First-principles data

According to GGA-PBEsol, Ir4Ni2Pd2Ge3Si5 in Pm has a computed E<sub>g</sub> of 0.00 eV.
At the r²SCAN level, Mg replacing Ga in ordered In<sub>0.5</sub>Ga<sub>0.25</sub>Al<sub>0.25</sub>Sb in P-4m2 (1 in every 4 substituted) shows a computed width of the largest electronic gap close to E<sub>F</sub> of 0.511 eV and a computed occupied-unoccupied gap of 0.000 eV.
When ZrO2 (tetragonal, P42/nmc) is measured, the smallest direct gap is 5.87 eV (film, nanostructure, 5 nm layers in Al2O3 nanolaminate, Al2O3 absorption subtracted, optical transmission and reflection). At the HSE06@PBE level, the (100) surface plane of t-ZrO<sub>2</sub> (7.2 Å slab) shows a computed minimum direct band gap of 5.365 eV.
At the GGA-PBE level, CuGaSSe in Cc shows a v<sub>t</sub> (polycrystal) of 2.564 km/s and a θ<sub>D</sub>^el of 309.5 K.
At the GGA-PBEsol level, a two-dimensional crystal of HfSnS<sub>2</sub>Se<sub>2</sub> in Cm (number of layers: 1) (remark: doubtful) shows a WF of 6.05 eV.
According to HSE, the (100) surface of GdScO3 in Pnma (11.5 Å film) has an electron affinity χ of 2.11 eV.
According to PBE+D3(BJ), ordered In<sub>0.5</sub>Ga<sub>0.5</sub>S in P3m1 has a m<sub>e</sub>* of 0.16 m_0.
According to GGA-PBE, a neutral C vacancy defect in Ta<sub>2</sub>NbCN<sub>2</sub> in P1 (36-site supercell) has a DOS within ~0.4 eV of E<sub>F</sub> of 0.204 states/eV per atom.